Simulation summary

At the r2SCAN meta-GGA level, crystalline AgTa/a-ZrO2, interfacial oxygen 7 nm⁻² (remark: a learned potential made the glass; this method failed its lab check) shows an effective work function of 4.007 eV.